First-principles data

compound & symmetry & system & method & remark & formation energy [eV] \\
\hline
ordered Ta$_{0.75}$Nb$_{0.25}$W$_{2}$ & P3m1 & V$_{\mathrm{W}}^{0}$ (site 2 of 8), 36-atom supercell, referenced to the pure elements & DFT (PBEsol) & - & 4.76 \\
TaNbW14 & Cmmm & neutral Ta-on-W antisite (site 2 of 6), 32-atom cell, from the pure elements & SG4 & doubtful: it includes the strain energy of another functional's geometry & -0.37 \\
Ga2Al4N3P3 & P3m1 & neutral Ga vacancy (3-fold site), 48-atom cell, from the pure elements & hybrid DFT (HSE06) & doubtful: it includes the strain energy of another functional's geometry & 4.81 \\
Fr$_{2}$CdSe$_{2}$ & Ibam & V$_{\mathrm{Cd}}^{0}$, 30-atom supercell, referenced to the pure elements & hybrid DFT (HSE06) & doubtful: it includes the strain energy of another functional's geometry & 3.75 \\
In$_{13}$Bi$_{3}$ & Amm2 & H$_{\mathrm{i}}^{0}$, 32-atom simulation cell, Bi-rich chemical potentials & DFT (PBEsol) & - & 0.62 \\
Sr4TaTi3O12 & Im-3m & neutral O vacancy (next to 1 Ta and 1 Ti), 40-atom cell, from the pure elements & DFT (PBEsol) & - & 6.29 \\
ordered In$_{0.5}$Ga$_{0.5}$S$_{0.5}$Se$_{0.5}$ & Pmn2$_{1}$ & V$_{\mathrm{S}}^{0}$, 32-atom supercell, referenced to the pure elements & PET-OMAD-S (machine-learned potential) & - & 2.19 \\
Cd$_{2}$SnZn$_{2}$Te$_{5}$ & Cm & V$_{\mathrm{Te}}^{0}$ (next to 3 Cd and 1 Zn), 30-atom supercell, referenced to the pure elements & DFT (r2SCAN) & - & 2.61 \\
MoSi & P4/nmm & Si$_{\mathrm{Mo}}^{0}$, 32-atom simulation cell, Mo-rich chemical potentials & MACE-MPA-0 (machine-learned potential) & - & 3.08 \\
In$_{5}$AlAs$_{6}$ & P-1 & V$_{\mathrm{In}}^{0}$ (site 3 of 3), 36-atom supercell, referenced to the pure elements & PET-OMAD-S (machine-learned potential) & - & 1.36 \\
Sc$_{3}$GaO & P6$_{3}$/mmc & V$_{\mathrm{O}}^{0}$, 30-atom supercell, referenced to the pure elements & hybrid DFT (HSE06) & doubtful: it includes the strain energy of another functional's geometry & 6.20 \\
Sc$_{2}$Au$_{3}$In & P-3m1 & Sc$_{\mathrm{In}}^{0}$, 36-atom supercell, referenced to the pure elements & vdW-DF3-opt2 & doubtful: it includes the strain energy of another functional's geometry & -0.74 \\